Calculated properties

Q: What does r²SCAN give for Y2Al2GeSi in Amm2?
A: The mean Bader charge on yttrium atoms is 1.56 e, the mean Bader charge on aluminum atoms is 0.66 e, the mean Bader charge on germanium atoms is -2.11 e and the mean Bader charge on silicon atoms is -2.31 e.

Q: What does r²SCAN give for Sc8Ru2Al intermetallic in Imm2?
A: The bulk modulus is 83 GPa.